rhombohedral BiAgSr3O6 (space group R-3c, rhombohedral) was studied in r²SCAN, where its static relative permittivity equals 15. monoclinic calcium copper selenite (space group C2/c, monoclinic) was studied in r²SCAN and HSE06, where its static relative permittivity equals 7.